DFT results

Q: What does DFT-PBEsol give for Th<sub>2</sub>AgSi<sub>3</sub> in P-6m2?
A: The resistivity at 300 K is 15.6 μΩ cm.

Task: estimate the DFT-PBEsol result for SrTl2 in P63/mmc.
Answer: resistivity at 300 K 41.5 μΩ cm